According to r2SCAN+rVV10, CsSc2S3 (P-3m1) has a bulk elastic modulus of 65 GPa. According to r2SCAN+rVV10, KNa₃Pb₄Se₄Te₂ (R3̄m) has a bulk elastic modulus of 36 GPa. At the DFT-r2SCAN level, GeS₂Sr₄ (I4₁/amd) shows a bulk elastic modulus of 38 GPa. According to r2SCAN+rVV10, Au₂Cl₃₀Na₈Te₅ (P1̄) has a bulk elastic modulus of 12 GPa. According to r2SCAN+U, CrLa₂O₆ (C2/c) has a bulk elastic modulus of 109 GPa. According to r2SCAN+rVV10, Mg10Sb2Te7 (I-4m2) has a bulk elastic modulus of 39 GPa. According to DFT-r2SCAN, O₈P₂PbTi (C2/c) has a bulk elastic modulus of 62 GPa. According to DFT-r2SCAN, AuCo₂Ge₄ (R3̄m) has a bulk elastic modulus of 135 GPa. At the r2SCAN+rVV10 level, C₁₆Ca₃I₂ (R3̄m) shows a bulk elastic modulus of 78 GPa. According to DFT-r2SCAN, rocksalt OSr has a bulk elastic modulus of 94 GPa. Experiment gives it a bulk modulus of 87.3 GPa (298 K, adiabatic). At the r2SCAN+rVV10 level, Cu4TiS4 (I-42m) shows a bulk elastic modulus of 89 GPa. According to DFT-r2SCAN, Au₄KY (P6/mmm) has a bulk elastic modulus of 43 GPa.